DFT results

a single Ru adatom on Cu(100) with Ge in a quarter of its top layer was studied in transition-state theory on r2SCAN+rVV10 (remark: not checked against measurements; the adatom is metastable, as it's lower once it enters or rearranges the surface; functionals disagree on its spin; the added element's arrangement is assumed), where its jump rate per path along the easiest diffusion direction at 25 °C equals 0.00015 s⁻¹, its jump rate per path along the easiest diffusion direction at 100 °C equals 0.30 s⁻¹, its jump rate per path along the easiest diffusion direction at 250 °C equals 1700 s⁻¹ and its jump rate per path along the easiest diffusion direction at 400 °C equals 210000 s⁻¹.
Within transition-state theory on RPBE with r2SCAN+rVV10's prefactor, a lone Mo adatom on the Ag-alloyed W(110) surface, with Ag in 25% of top-layer sites (remark: not checked against measurements; the added element's arrangement is assumed) is found to have a jump rate per path along the easiest diffusion direction at 25 °C of 6.4e-20 s⁻¹, a jump rate per path along the easiest diffusion direction at 100 °C of 1.8e-13 s⁻¹, a jump rate per path along the easiest diffusion direction at 250 °C of 3.9e-06 s⁻¹ and a jump rate per path along the easiest diffusion direction at 400 °C of 0.045 s⁻¹.
a single Ru atom adsorbed on Re(0001) was studied in transition-state theory on RPBE with r2SCAN+rVV10's prefactor (remark: the same calculation in r2SCAN+rVV10 missed its lab check on barriers), where its jump rate per path along the easiest diffusion direction at 25 °C equals 4700 s⁻¹, its jump rate per path along the easiest diffusion direction at 100 °C equals 300000 s⁻¹, its jump rate per path along the easiest diffusion direction at 250 °C equals 3.4e+07 s⁻¹ and its jump rate per path along the easiest diffusion direction at 400 °C equals 4.7e+08 s⁻¹.
Within transition-state theory on r2SCAN+rVV10, a single Co adatom on Mo(110) with W in a quarter of its top layer (remark: not checked against measurements; functionals disagree on its spin; the added element's arrangement is assumed) is found to have a jump rate per path along the easiest diffusion direction at 25 °C of 6100 s⁻¹, a jump rate per path along the easiest diffusion direction at 100 °C of 340000 s⁻¹, a jump rate per path along the easiest diffusion direction at 250 °C of 3.2e+07 s⁻¹ and a jump rate per path along the easiest diffusion direction at 400 °C of 4.1e+08 s⁻¹.